DFT results

At the r2SCAN level, the Mo Σ17(334) GB + one Mo vacancy (tight site) shows an excess volume of 0.218 Å and a grain boundary specific resistivity of 0.724 fΩ m².
According to r2SCAN, the Ru (11-22) grain boundary with C at interstitial site 1 has an excess volume of 0.290 Å and a grain boundary specific resistivity of 0.421 fΩ m².
According to r2SCAN, a (10-13) grain boundary in Ru with O in hole 1 and O for its tight atom has an excess volume of 0.963 Å and a grain boundary specific resistivity of 0.675 fΩ m².
At the r2SCAN level, the Ru (10-11) grain boundary with S at interstitial site 1 shows an excess volume of 1.07 Å and a grain boundary specific resistivity of 0.702 fΩ m².
At the r2SCAN level, a Σ5(310) grain boundary in W with S in hole 1 shows an excess volume of 0.793 Å and a grain boundary specific resistivity of 2.213 fΩ m².